First-principles data

Cs3SbBr6 [Fm-3m] | DFT (PBEsol) | formation energy per atom -1.44 eV atom⁻¹
Ti₃Pb [Cmcm] | r2SCAN+rVV10 | formation energy per atom -0.15 eV atom⁻¹
Ti4AlPbC2 [P-6m2] | PET-OMat-S (machine-learned potential) | formation energy per atom -0.65 eV atom⁻¹
Al₂Ga₂N₂PAs [Amm2], Amm2 site ordering, fraction of unlike pairs = 50% | DFT (r2SCAN) | formation energy per atom -0.55 eV atom⁻¹
Hf₂Sn [P6₃/mmc] | LAK (remark: doubtful: it includes the strain energy of another functional's geometry) | formation energy per atom -0.17 eV atom⁻¹
MgAs₄O₈ [P-1] | DFT (r2SCAN) | formation energy per atom -1.39 eV atom⁻¹
Cu2GaAlS4 [I-4] | DFT (PBEsol) | formation energy per atom -0.73 eV atom⁻¹
SrSiOSe₂ [P2₁2₁2₁] | DFT (r2SCAN) | formation energy per atom -2.04 eV atom⁻¹
In2BiSb [P-4m2] | RPA@r2SCAN | formation energy per atom -0.07 eV atom⁻¹
ZrCr₂AlC₂ [P6₃/mmc] | DFT (r2SCAN) | formation energy per atom -0.38 eV atom⁻¹
CsY2TlSe4 [P-6m2] | DFT (PBEsol) | formation energy per atom -1.56 eV atom⁻¹
CePd₂In [Fm-3m] | DFT (PBEsol) | formation energy per atom -0.65 eV atom⁻¹